Computed values

We ran GGA-PBEsol on a thin film exposing the (100) face of BeTl2SiTe4 (about 8 Å thick, orientation given in the ordered crystal's axes, with sulfur in place of the outermost tellurium) and found that its computed E_gap is 0.74 eV. We ran HSE06 on the (001) surface of NiV2S4 [C2/m] (15.6 Å film) and found that its computed E_gap is 0.00 eV. We ran HISS on K2Li3Br5 [C2/m] and found that its computed E_gap is 6.20 eV. When Sr3Ca3Ga4P8 [C2] is calculated with HSE06, the computed E_gap is 1.74 eV. We ran HSE06 on InAl3Sb3As [P1] and found that its computed E_gap is 1.36 eV. We ran optPBE-vdW on SrYSb(001) [I4/mmm] (8.6 Å thick) and found that its computed E_gap is 0.00 eV. We ran GGA-PBEsol on Co4NiCu2(11-20) [R3m] (3.7 Å thick) and found that its computed E_gap is 0.00 eV. We ran r2SCAN+D3(BJ)-ATM on HfGeO4 [I41/amd] and found that its computed E_gap is 5.09 eV. When stannite Cu2CdGeS4 is calculated with HSEsol, the computed E_gap is 1.54 eV. In experiments on Cu2CdGeS4 (orthorhombic, Pmn21), the band gap is 2.05 eV. When a (10-10) film of RuCoCu (about 9 Å thick, with Ni for the outermost Cu) is calculated with r²SCAN, the computed E_gap is 0.00 eV. When Cu4Al3(11-20) [R3m] (6.8 Å thick) is calculated with HISS, the computed E_gap is 0.00 eV. In experiments on bulk Cu4Al3 (monoclinic), the band gap is 0 eV (metallic, no gap). We ran HSE06 on CaLa4Au5(101) [P4/mmm] (10.8 Å thick) and found that its computed E_gap is 0.00 eV. When LaIrPdGa2(100) [P4/nmm] (8.5 Å thick) is calculated with r2SCAN+SOC, the computed E_gap is 0.00 eV. We ran HSE06 on the (11-20) surface of RaSnF6 [R-3] (11.3 Å film) and found that its computed E_gap is 7.45 eV. We ran HSE06 on CuAlTeS [P-4] and found that its computed E_gap is 2.21 eV. When Mg3Y3Pd2Au(10-10) [P-62m] (6.4 Å thick) is calculated with r²SCAN, the computed E_gap is 0.00 eV. We ran GGA-PBEsol on Y2IrNi(110) [Amm2] (8.4 Å thick) and found that its computed E_gap is 0.00 eV. When Nb2RuCo3(10-10) [P63/mmc] (8.2 Å thick) is calculated with HSE06, the computed E_gap is 0.00 eV. When ZrTa2Nb3 [P4/mmm] is calculated with HSEsol, the computed E_gap is 0.00 eV. We ran PBEsol+DMFT on GaVO4 [P2/c] and found that its computed E_gap is 2.38 eV. When CaLaCuTe3(001) [P21/m] (9.6 Å thick) is calculated with r²SCAN, the computed E_gap is 1.03 eV. When a sheet of Sn2Se3 [P-3m1] (1 layer) is calculated with HSE12s, the computed E_gap is 0.00 eV. When WPd3Cu2(110) [P4/mmm] (5.9 Å thick) is calculated with GAM, the computed E_gap is 0.00 eV. We ran GGA-PBEsol on the (001) surface of Zr6N2O [Pnnm] (14.6 Å film) and found that its computed E_gap is 0.00 eV.